Computed values

AlGa2P2As [I-4m2] / PET-OMAD-S (machine-learned potential) / formation enthalpy -0.42 eV per atom
CaH2GeO4 [I-42d], at 6 GPa / mBJ / conduction-band effective mass 0.55 m0
trigonal HfSnSe4 [P-3m1] / PBE+D3(BJ) / unit-cell edge length a 3.774 Å / c-axis lattice parameter 12.18 Å / density 6.779 g/cc / average nearest-neighbor distance 2.696 Å
ilmenite-type ZnSnO3 [R-3], +3% biaxial strain in the (0001) plane / DFT-PBEsol / conduction-band effective mass 0.16 m0
rhombohedral ordered Ge1.5Si1.5N4 [R3] / DFT (LDA) / formation enthalpy -0.91 eV per atom
triclinic ordered Ge0.5Sn0.5Si2N4 [P1], under uniaxial strain of +2.4% in the [100] direction / DFT-PBEsol / unit-cell edge length a 5.913 Å / unit-cell edge length b 5.798 Å / c-axis lattice parameter 5.794 Å / density 4.537 g/cc / average nearest-neighbor distance 1.770 Å / shortest Si nearest-neighbour distance 1.703 Å
trigonal LaYSc2O6 [P-3m1], (0001) plane strained biaxially by -1.5% / DFT-r2SCAN / strain-induced change in total energy 5.503 meV atom⁻¹ / mean biaxial stress (tension positive) -4.032 GPa
tetragonal Hf2MoTiO8 [P-4m2] / DFT-PBEsol / volume per atom 10.2 Å³/atom